Simulation summary

α-quartz SiO2(0001) with 9.7 geminal silanols per nm², recoil ejection of O from the surface, kick along the outward normal to the O atom, which has 2 O-Si bonds to the surface and lies 1.51 Å below the highest atom, 1.44 nm² cell at 0 K, one trajectory after a recoil of 12.93 eV by r2SCAN molecular dynamics → site-projected magnetic moment of the O (atomic spheres) at 58.15 fs 1.44 Bohr magnetons, site-projected magnetic moment of the O (atomic spheres) at 74.65 fs 1.56 Bohr magnetons, site-projected magnetic moment of the O (atomic spheres) at 92.65 fs 1.56 Bohr magnetons
bare monoclinic HfO2(-111) slab, recoil ejection of O from the surface, outermost O atom with 2 O-Hf bonds to the surface, 10.97 eV recoil along the outward surface normal, 1.31 nm² cell, 0 K, single trajectory by r2SCAN molecular dynamics → site-projected magnetic moment of the O (atomic spheres) at 4.82 fs 0.00 Bohr magnetons, site-projected magnetic moment of the O (atomic spheres) at 10.41 fs 0.00 Bohr magnetons, site-projected magnetic moment of the O (atomic spheres) at 16.16 fs 0.63 Bohr magnetons, site-projected magnetic moment of the O (atomic spheres) at 24.59 fs 1.00 Bohr magnetons, site-projected magnetic moment of the O (atomic spheres) at 34.21 fs 1.08 Bohr magnetons, site-projected magnetic moment of the O (atomic spheres) at 44.91 fs 1.16 Bohr magnetons
initially bare TiN(100), then modified (N replaced by 2 O: 8.4 per nm²), recoil ejection of O from the surface, kick along the outward normal to the O atom, which has 2 O-Ti bonds to the surface and is outermost, 0.71 nm² cell at 0 K, one trajectory after a recoil of 11.01 eV by r2SCAN molecular dynamics → site-projected magnetic moment of the O (atomic spheres) at 57.23 fs 1.20 Bohr magnetons